* interstitial H in amorphous In-Ga oxide (In:Ga = 1:1), charge +1, as a hydroxyl whose O is bonded to Ga at 1.94 Å, In at 2.18 Å, In at 2.54 Å, with the next O 1.5 Å from H: r2SCAN (remark: a learned potential made the glass; this method's wavenumbers just missed their lab check) harmonic O-H stretching frequency 2597 cm-1, O-H bond length 1.022 Å, Bader net charge on hydrogen 0.63 e
* H interstitial defect in a low-density amorphous InGaZnO4 network (5.53 g cm⁻³), in charge state +1, bonded as H–O(Zn)2 with O–Zn distances 1.88, 1.93 Å, next O 1.64 Å from H: r2SCAN (remark: a learned potential made the glass; this method's wavenumbers just missed their lab check) harmonic O-H stretching frequency 3199 cm-1, O-H bond length 0.989 Å, Bader net charge on hydrogen 0.63 e
* hydrogen interstitial (H_i) in a-In-Ga-Zn-O with In:Ga:Zn = 2:2:1, hydroxyl on Ga and In (O–metal distances 1.89 and 2.17 Å in that order), charge +1, closest O to H outside the hydroxyl at 1.72 Å: r2SCAN (remark: a learned potential made the glass; this method's wavenumbers just missed their lab check) harmonic O-H stretching frequency 3140 cm-1, O-H bond length 0.994 Å, Bader net charge on hydrogen 0.62 e
* hydrogen interstitial (H_i) in a-In-Ga-Zn-O with In:Ga:Zn = 3:1:1, in charge state -1, bonded as H–O(In)2 with O–In distances 2.20, 2.24 Å, next O 2.98 Å from H: r2SCAN (remark: a learned potential made the glass; this method's wavenumbers just missed their lab check) harmonic O-H stretching frequency 3700 cm-1, O-H bond length 0.970 Å, Bader net charge on hydrogen 0.57 e
* amorphous gallium zinc oxide (Ga:Zn = 1:2 in atomic ratio) with interstitial hydrogen, in charge state +1, bonded as H–O(Zn)2 with O–Zn distances 1.89, 1.98 Å, next O 1.99 Å from H: r2SCAN (remark: a learned potential made the glass; this method's wavenumbers just missed their lab check) harmonic O-H stretching frequency 3548 cm-1, O-H bond length 0.974 Å, Bader net charge on hydrogen 0.61 e
* hydrogen interstitial (H_i) in a-In-Ga-Zn-O with In:Ga:Zn = 3:2:1, hydroxyl on Ga and In (O–metal distances 1.93 and 2.23 Å in that order), charge +1, closest O to H outside the hydroxyl at 1.75 Å: r2SCAN (remark: a learned potential made the glass; this method's wavenumbers just missed their lab check) harmonic O-H stretching frequency 3291 cm-1, O-H bond length 0.987 Å, Bader net charge on hydrogen 0.61 e
* amorphous gallium zinc oxide (Ga:Zn = 5:1 in atomic ratio) with interstitial hydrogen, hydroxyl on Ga and Zn (O–metal distances 1.92 and 2.04 Å in that order), charge -1, closest O to H outside the hydroxyl at 2.45 Å: r2SCAN (remark: a learned potential made the glass; this method's wavenumbers just missed their lab check) harmonic O-H stretching frequency 3761 cm-1, O-H bond length 0.963 Å, Bader net charge on hydrogen 0.54 e
* hydrogen interstitial (H_i) in a-In-Ga-Zn-O with In:Ga:Zn = 4:2:3, in charge state +1, bonded as H–O(Zn)2 with O–Zn distances 1.89, 1.93 Å, next O 1.86 Å from H: r2SCAN (remark: a learned potential made the glass; this method's wavenumbers just missed their lab check) harmonic O-H stretching frequency 3470 cm-1, O-H bond length 0.977 Å, Bader net charge on hydrogen 0.61 e
* amorphous indium gallium oxide (In:Ga = 1:2 in atomic ratio) with interstitial hydrogen, q = -1, H attached to an O that binds Ga at 1.92 Å, Ga at 2.13 Å and In at 2.42 Å, with the second-nearest O 1.56 Å from H: r2SCAN (remark: a learned potential made the glass; this method's wavenumbers just missed their lab check) harmonic O-H stretching frequency 3123 cm-1, O-H bond length 0.991 Å, Bader net charge on hydrogen 0.62 e
* H_i in a-Ga2O3, in charge state -1, bonded as H–O(Ga)2 with O–Ga distances 1.84, 2.10 Å, next O 1.59 Å from H: r2SCAN (remark: a learned potential made the glass; this method's wavenumbers just missed their lab check) harmonic O-H stretching frequency 2961 cm-1, O-H bond length 1.003 Å, Bader net charge on hydrogen 0.65 e
* hydrogen interstitial (H_i) in a-In-Ga-Zn-O with In:Ga:Zn = 2:1:2, q = +1, H attached to an O that binds Zn at 1.96 Å, 1.96 Å and 2.19 Å, with the second-nearest O 1.99 Å from H: r2SCAN (remark: a learned potential made the glass; this method's wavenumbers just missed their lab check) harmonic O-H stretching frequency 3489 cm-1, O-H bond length 0.978 Å, Bader net charge on hydrogen 0.60 e
* hydrogen interstitial (H_i) in a-In-Ga-Zn-O with In:Ga:Zn = 1:3:6, charge state +1, hydroxyl group, bonds O–Ga 2.01 Å, O–Zn 2.07 Å, O–In 2.27 Å, nearest H···O contact 1.61 Å: r2SCAN (remark: a learned potential made the glass; this method's wavenumbers just missed their lab check) harmonic O-H stretching frequency 2775 cm-1, O-H bond length 1.013 Å, Bader net charge on hydrogen 0.62 e